Calculated properties

PBE predicts that BaTaO2N in P3_121, #152 has a mass per unit volume of 8.52 g/cm3, a ΔE vs. competing phases of -46 meV per atom and an energy of cohesion of 6.69 eV atom⁻¹.

r2SCAN predicts that CaBi3 in Pmma, #51 has a mass per unit volume of 8.67 g/cm3, a ΔE vs. competing phases of 96 meV per atom, an energy of cohesion of 2.61 eV atom⁻¹ and an electronic DOS g(E_F) of 0.47 per eV per atom.

PBE predicts that NaClO4 in F-43m, #216 has a mass per unit volume of 1.97 g/cm3, a ΔE vs. competing phases of 172 meV per atom and an energy of cohesion of 2.95 eV atom⁻¹. When NaClO4 (Cmcm) is measured, the cohesive energy is 2.818 eV per atom. When NaClO4 (orthorhombic, Cmcm) is measured, the density is 2.52 g/cm³.

r2SCAN predicts that Rb2MgH4 in Pnma, #62 has a mass per unit volume of 2.31 g/cm3, a ΔE vs. competing phases of 27 meV per atom and an energy of cohesion of 2.09 eV atom⁻¹.

r2SCAN predicts that TlAlTe2 in I4/mcm, #140 has a mass per unit volume of 6.31 g/cm3 and an energy of cohesion of 3.12 eV atom⁻¹.

r2SCAN+rVV10 gives SrBiO2I in I4mm, #107 a mass per unit volume of 6.72 g/cm3 and an energy of cohesion of 4.31 eV atom⁻¹.

r2SCAN gives La3GdO6 in P3m1, #156 a mass per unit volume of 7.01 g/cm3, a ΔE vs. competing phases of 21 meV per atom and an energy of cohesion of 6.96 eV atom⁻¹.

r2SCAN gives ScAgSn in F-43m, #216 a mass per unit volume of 6.21 g/cm3 and an energy of cohesion of 3.70 eV atom⁻¹.